Calculated properties

tetragonal AgZn2GaTe4 in I-42m by r2SCAN+rVV10 => elastic constant (C11) 69.8 GPa, elastic constant (C12) 41.5 GPa, elastic constant (C13) 42.3 GPa, elastic constant (C33) 67.4 GPa, elastic constant (C44) 28.8 GPa, elastic constant (C66) 28.9 GPa
rhombohedral Rb3Ce3TiTe8 in R-3m by r2SCAN+rVV10 => nearest neighbours (Ti–Te) 2.86 Å, nearest neighbours (Ce–Te) 3.17 Å, nearest neighbours (Rb–Te) 3.60 Å
triclinic ScNpO4(OH)2 in P-1 by r2SCAN+SOC => r2SCAN gap with the coupling 1.11 eV
tetragonal TaPt9Al2 in P4/mmm by r2SCAN meta-GGA => quadrupole coupling size (Al) 0.450 MHz, highest NQR line (Al) 0.135 MHz